Simulation summary

| Formula | Symmetry | System | Functional | Result |
|---|---|---|---|---|
| Al$_{2}$Zn$_{4}$Ag$_{3}$ | C2/m | neutral $\mathrm{Vac_{Ag}}$ defect (next to 2 Ag, 3 Al and 7 Zn), 36-atom cell | r2SCAN | electronic density of states near the Fermi level (within about 0.4 eV) 0.299 states/eV per atom |
| CaNb2Ir2 | I4/mmm | Mn substituting for Ir, 1 in 10 | HSE06 | electronic density of states near the Fermi level (within about 0.4 eV) 0.373 states/eV per atom |
| Pd$_{9}$Co$_{19}$Fe$_{2}$ | P321 | far pair | r2SCAN+rVV10 | electronic density of states near the Fermi level (within about 0.4 eV) 0.821 states/eV per atom; DOS spin polarization near E$_{F}$ -67.45 %; total spin magnetic moment of the cell 43.97 μB; maximum local spin moment 3.215 μB; binding energy E$_{b}$ of the defect pair (negative for attraction) -0.014 eV |
| Nb$_{4}$TaSr$_{2}$CO$_{8}$ | C2 | far pair | r2SCAN | electronic density of states near the Fermi level (within about 0.4 eV) 0.174 states/eV per atom |
| Mo$_{2}$Ta$_{2}$S$_{3}$Se$_{5}$ | P3m1 | - | optB88-vdW | electronic density of states near the Fermi level (within about 0.4 eV) 0.381 states/eV per atom |
| TaSn$_{2}$TiSe$_{3}$S$_{5}$ | Pm | - | rev-vdW-DF2 | electronic density of states near the Fermi level (within about 0.4 eV) 0.286 states/eV per atom; ΔE$_{mix}$ vs. P2/m TiSn$_{2}$TaS$_{8}$ and P2/m TiSn$_{2}$TaSe$_{8}$ 0.974 meV atom⁻¹ |
| C15 Co$_{2}$Ti | Fd$\bar{3}$m | $\mathrm{Y_{Ti}}$ defect, 1 in 8 | SOGGA | electronic density of states near the Fermi level (within about 0.4 eV) 1.349 states/eV per atom |
| ZrHfO | P2$_{1}$/c | $\mathrm{Ti_{Zr}}$ defect, 1 in 8 | r2SCAN+SOC | electronic density of states near the Fermi level (within about 0.4 eV) 0.365 states/eV per atom |
| Cu$_{4}$HfSc$_{5}$ | P4/mmm | - | BEEF-vdW | electronic density of states near the Fermi level (within about 0.4 eV) 0.998 states/eV per atom |
| Co$_{5}$Hf | F$\bar{4}$3m | neutral $\mathrm{Co_{Hf}}$ defect, 24-atom cell | HISS | electronic density of states near the Fermi level (within about 0.4 eV) 0.343 states/eV per atom |
| Rh$_{5}$Ba$_{2}$Ge$_{4}$ | Fmmm | neutral $\mathrm{Ba_{i}}$ defect, 33-atom cell | r2SCAN+SOC | electronic density of states near the Fermi level (within about 0.4 eV) 0.358 states/eV per atom |
| SnZrTe$_{4}$ | - | nanosheet | MS-B86bl | electronic density of states near the Fermi level (within about 0.4 eV) 0.414 states/eV per atom |